First-principles data

crystal & symmetry & method & remark & ΔE$_f$ [eV atom⁻¹] \\
\hline
Co$_9$AuSn$_2$ & P-3m1 & MACE-MPA-0 (machine-learned potential) & - & 0.18 \\
ordered MgBe$_2$Se$_{1.5}$Te$_{1.5}$ & P3m1 & rSCAN & doubtful: it includes the strain energy of another functional's geometry & -0.79 \\